At the r²SCAN+D3(BJ) level, Pt$_5$S$_3$Se$_5$Te$_2$ [P3m1] (at 2 GPa) shows a change in volume of -5.098 %.

According to r²SCAN, zircon-type YVO$_4$ (at 1.5 GPa) has a change in volume of -1.043 %.